[TPSS] Zr3SiGe2 (C2/c, #15) (remark: doubtful: it includes the strain energy of another functional's geometry): ΔE_mix vs. Cmcm ZrSi and Cmcm ZrGe = 9.428 meV/atom